crystal  space group  system  theory  remark  result  measured
Cd3SeTe2  P-4m2  Bi substituting for Te (site 2 of 3), 1 in 8  DFT-r2SCAN  -  calculated largest eigenvalue gap in the neighborhood of the Fermi level 0.516 eV; calculated highest occupied to lowest unoccupied eigenvalue gap 0.000 eV  -
Sr2CoZnO2Se2  Cm  F substituting for O (next to 1 Zn), 1 in 8  DFT-HSE06  -  calculated largest eigenvalue gap in the neighborhood of the Fermi level 2.208 eV; calculated highest occupied to lowest unoccupied eigenvalue gap 0.000 eV  -
Bi2InSb3Te9  #156  -  HSE06+D3(BJ)  -  calculated largest eigenvalue gap in the neighborhood of the Fermi level 0.421 eV; calculated highest occupied to lowest unoccupied eigenvalue gap 0.421 eV  -
BaCa2Ti2H14  #139  neutral point defect V_Ti, 38 atoms per supercell  TASK  -  calculated largest eigenvalue gap in the neighborhood of the Fermi level 2.498 eV; calculated highest occupied to lowest unoccupied eigenvalue gap 2.498 eV  -
Cs3IrO4  I4/mmm  Rh substituting for Ir, 1 in 4  HISS  doubtful  calculated largest eigenvalue gap in the neighborhood of the Fermi level 1.674 eV  -
barium tungstate  #15  -  OFR2  -  calculated largest eigenvalue gap in the neighborhood of the Fermi level 4.885 eV; calculated highest occupied to lowest unoccupied eigenvalue gap 4.885 eV  -
K2RuF2Cl4  #12  neutral point defect H_i, 36 atoms per supercell  DFT-r2SCAN  -  calculated largest eigenvalue gap in the neighborhood of the Fermi level 0.756 eV; calculated highest occupied to lowest unoccupied eigenvalue gap 0.756 eV  -
tungstenite (tungsten disulfide)  #194  point defect Zn_W, on 1 of 8 sublattice sites  DD-RSH-CAM  doubtful  calculated largest eigenvalue gap in the neighborhood of the Fermi level 0.424 eV; calculated highest occupied to lowest unoccupied eigenvalue gap 0.424 eV; net spin magnetisation per cell 2 μB  undoped WS2 (2H, P63/mmc): band gap 1.35 eV (bulk)
Si  C2/m  -  DFT-PBEsol  -  calculated largest eigenvalue gap in the neighborhood of the Fermi level 0.520 eV; calculated highest occupied to lowest unoccupied eigenvalue gap 0.520 eV  Si (adamantine, Fd-3m): band gap 1.12 eV (300 K)
TaVO5  #129  point defect Ge_V, on 1 of 4 sublattice sites  DFT-PBEsol  -  calculated largest eigenvalue gap in the neighborhood of the Fermi level 2.069 eV; calculated highest occupied to lowest unoccupied eigenvalue gap 0.000 eV  -
CaLu2O4  #227  -  DFT-PBEsol  -  calculated largest eigenvalue gap in the neighborhood of the Fermi level 3.651 eV; calculated highest occupied to lowest unoccupied eigenvalue gap 3.651 eV  -
GaAl7N7As  #6  neutral point defect V_Al (site 1 of 7), 32 atoms per supercell  DFT-HSE06  doubtful: the moment doesn't fit the electron count, so bands are partly filled on this k-mesh  calculated largest eigenvalue gap in the neighborhood of the Fermi level 0.639 eV; calculated highest occupied to lowest unoccupied eigenvalue gap 0.000 eV; net spin magnetisation per cell 2 μB; max. atomic spin moment m_s 0.443 μB  -
Cd4ZnSe4Te  #8  neutral point defect Te_i, 30 atoms per supercell  PBEsol0  -  calculated largest eigenvalue gap in the neighborhood of the Fermi level 1.958 eV; calculated highest occupied to lowest unoccupied eigenvalue gap 1.958 eV  -
Nb2Se9  #15  -  r2SCAN+rVV10  -  calculated largest eigenvalue gap in the neighborhood of the Fermi level 0.835 eV; calculated highest occupied to lowest unoccupied eigenvalue gap 0.835 eV  -
KPtO6I  P312  N substituting for O, 1 in 18  DFT-r2SCAN  -  calculated largest eigenvalue gap in the neighborhood of the Fermi level 1.754 eV; calculated highest occupied to lowest unoccupied eigenvalue gap 1.754 eV  -
Ga3As2Sb  #115  neutral point defect As_Sb, 24 atoms per supercell  DFT-r2SCAN  -  calculated largest eigenvalue gap in the neighborhood of the Fermi level 0.371 eV; calculated highest occupied to lowest unoccupied eigenvalue gap 0.371 eV  -